First-principles data

When LuCr2AlO6 [R3] (on the lattice of ScCr2AlO6) is calculated with HSE06 hybrid DFT, the bulk modulus is 255 GPa.
We ran PET-OMat-S (machine-learned potential) on Ag2AuGa4 [C2/m] and found that its bulk modulus is 57 GPa.
We ran MACE-MPA-0 (machine-learned potential) on In5N4As [R3m] and found that its bulk modulus is 92 GPa.
When Ca2ZnSn [Fm-3m, no. 225] is calculated with AM05, the bulk modulus is 38 GPa.
We ran PET-OMAD-S (machine-learned potential) on HfV3Ga2C2 [P3m1] and found that its bulk modulus is 158 GPa.
We ran SevenNet-0 (machine-learned potential) on Lu2BiO2 [I4/mmm, no. 139] and found that its bulk modulus is 81 GPa.
We ran rVV10 on TiSHCl [R3m, no. 160] and found that its bulk modulus is 49 GPa.
We ran GFN1-xTB (tight binding) on Rh7Zn [Fm-3m, no. 225] and found that its bulk modulus is 172 GPa.
When IrGe2 [C2/m, no. 12] is calculated with MACE-MPA-0 (machine-learned potential), the bulk modulus is 151 GPa.
When Pd2Pt2Cu [Cmcm, no. 63] is calculated with DFT (PBEsol), the bulk modulus is 231 GPa.
We ran HSE06 hybrid DFT on LaLuSi2 [Amm2, no. 38] and found that its bulk modulus is 84 GPa.
We ran HSE06+D3(BJ) on Ti2SiSbTe2 [P-4m2, no. 115] and found that its bulk modulus is 112 GPa.
We ran PET-OMat-S (machine-learned potential) on MnPt4Ni3 [I4/mmm, no. 139] and found that its bulk modulus is 149 GPa.
When Mg2SnTe3 [P-3m1, no. 164] is calculated with DFT (PBEsol), the bulk modulus is 48 GPa.
We ran SevenNet-0 (machine-learned potential) on CuZnF5 [C2/m] and found that its bulk modulus is 47 GPa.
When Ni3Tl2SeS [R3m, no. 160] is calculated with MACE-MPA-0 (machine-learned potential), the bulk modulus is 32 GPa.